Calculated properties

MACE-MPA-0 (machine-learned potential) run on Pb7Se3Te4 [R-3m, rhombohedral], R-3m site ordering, fraction of unlike pairs = 29% finished: average volume per atom = 33.1 A^3/atom
r2SCAN run on In4BAs3Sb2 [Cm, monoclinic], +2% (001) biaxial strain finished: average volume per atom = 28.1 A^3/atom